First-principles data

AuPd3Sb in C2/c, no. 15 by r²SCAN => real relative permittivity (n² − k²) at 633 nm -6.2, imaginary permittivity ε″ at 633 nm 17
FeMnNbTi in F-43m, no. 216 by r²SCAN => real relative permittivity (n² − k²) at 633 nm 20, imaginary permittivity ε″ at 633 nm 38
Zn5NiHf in P4/mmm, no. 123 by r²SCAN => real relative permittivity (n² − k²) at 633 nm -2.4, imaginary permittivity ε″ at 633 nm 13
Ir3Cr2Mg in P4/mmm, no. 123 by r²SCAN => real relative permittivity (n² − k²) at 633 nm -9.9, imaginary permittivity ε″ at 633 nm 26
Sn3AuIr4La2 in P-4m2, no. 115 by r²SCAN => real relative permittivity (n² − k²) at 633 nm -1.7, imaginary permittivity ε″ at 633 nm 17
SrIr2 in P63/mmc by r²SCAN => real relative permittivity (n² − k²) at 633 nm -5.5, imaginary permittivity ε″ at 633 nm 27
ScRhAl2 in Cmcm by r²SCAN => real relative permittivity (n² − k²) at 633 nm -3.7, imaginary permittivity ε″ at 633 nm 15
Y3Te4 in I4/mmm by r2SCAN+rVV10 => real relative permittivity (n² − k²) at 633 nm 9.3, imaginary permittivity ε″ at 633 nm 5.3
ZnIrMg2 in Pmmn, no. 59 by r²SCAN => real relative permittivity (n² − k²) at 633 nm -6.8, imaginary permittivity ε″ at 633 nm 20
BaCa2Zn in P4/mmm by r²SCAN => real relative permittivity (n² − k²) at 633 nm -5.5, imaginary permittivity ε″ at 633 nm 10
GaAg4 in Fdd2, no. 43 by r²SCAN => real relative permittivity (n² − k²) at 633 nm -19, imaginary permittivity ε″ at 633 nm 17
PtPdMg2 in Fm-3m, no. 225 by r²SCAN => real relative permittivity (n² − k²) at 633 nm -11, imaginary permittivity ε″ at 633 nm 12
GaBaSi in P63/mmc, no. 194 by r²SCAN => real relative permittivity (n² − k²) at 633 nm 12, imaginary permittivity ε″ at 633 nm 11
CuHfAs2 in P4/nmm, no. 129 by r²SCAN => real relative permittivity (n² − k²) at 633 nm 3.5, imaginary permittivity ε″ at 633 nm 20
Co7Y4Si6 in Im-3m, no. 229 by r²SCAN => real relative permittivity (n² − k²) at 633 nm -0.84, imaginary permittivity ε″ at 633 nm 26
Tc7U4Si6 in Im-3m, no. 229 by r²SCAN => real relative permittivity (n² − k²) at 633 nm 10, imaginary permittivity ε″ at 633 nm 33
Au5AgPd2Ca2 in P4/mbm, no. 127 by r²SCAN => real relative permittivity (n² − k²) at 633 nm -5.2, imaginary permittivity ε″ at 633 nm 10
Pd4RuTi5 in P4/mmm, no. 123 by r²SCAN => real relative permittivity (n² − k²) at 633 nm 0.95, imaginary permittivity ε″ at 633 nm 14
Sc5Te6 in C2/m by r2SCAN+rVV10 => real relative permittivity (n² − k²) at 633 nm 6.3, imaginary permittivity ε″ at 633 nm 4.5
MgCu8Zn2 in Immm by r²SCAN => real relative permittivity (n² − k²) at 633 nm -18, imaginary permittivity ε″ at 633 nm 5.3
IrRuLaB2 in I-4m2, no. 119 by r²SCAN => real relative permittivity (n² − k²) at 633 nm 10, imaginary permittivity ε″ at 633 nm 13
C14 Be2Mo by r²SCAN => real relative permittivity (n² − k²) at 633 nm -1.8, imaginary permittivity ε″ at 633 nm 31
Cu2TbGe2 in I4/mmm, no. 139 by r²SCAN => real relative permittivity (n² − k²) at 633 nm -1.4, imaginary permittivity ε″ at 633 nm 16
In5Pd6Ca in Cmmm, no. 65 by r²SCAN => real relative permittivity (n² − k²) at 633 nm -3.5, imaginary permittivity ε″ at 633 nm 9.0
La3Cu4Au2 in C2/m by r²SCAN => real relative permittivity (n² − k²) at 633 nm -11, imaginary permittivity ε″ at 633 nm 6.6
GaIn10Mg4 in I4/m, no. 87 by r²SCAN => real relative permittivity (n² − k²) at 633 nm -26, imaginary permittivity ε″ at 633 nm 16
Zr3S in Cmcm, no. 63 by r²SCAN => real relative permittivity (n² − k²) at 633 nm 0.44, imaginary permittivity ε″ at 633 nm 25
ZrTiCu in I4mm by r²SCAN => real relative permittivity (n² − k²) at 633 nm 2.3, imaginary permittivity ε″ at 633 nm 29
Sc6C2AsSe3 in C2/m, no. 12 by r²SCAN => real relative permittivity (n² − k²) at 633 nm 15, imaginary permittivity ε″ at 633 nm 8.0
BaPd3Au2 in P6/mmm by r²SCAN => real relative permittivity (n² − k²) at 633 nm 3.1, imaginary permittivity ε″ at 633 nm 20
Mo2AsP3 in Cm, no. 8 by r²SCAN => real relative permittivity (n² − k²) at 633 nm 20, imaginary permittivity ε″ at 633 nm 17
GaInYLa in P4mm, no. 99 by r²SCAN => real relative permittivity (n² − k²) at 633 nm -4.0, imaginary permittivity ε″ at 633 nm 26